- amorphous InGaZnO4 (a-InGaZnO4), O atom (bonded to 1 In, 2 Ga and 1 Zn; 3.49 Å from the defect) at interstitial H (charge -1; as H on metal; nearest metals Zn at 1.6 Å, In at 2.0 Å, Zn at 2.5 Å, Zn at 2.5 Å and Ga at 3.0 Å): HSE06 on r²SCAN geometries (remark: such values missed their lab check; a learned potential made the glass; usually not the lowest form at this charge) quadrupole coupling C_Q of ¹⁷O -3.52 MHz